DFT results

[DFT (LDA)] Mo2ReS3Se3 (Cm) (remark: doubtful: it includes the strain energy of another functional's geometry): formation enthalpy = -0.7 eV atom⁻¹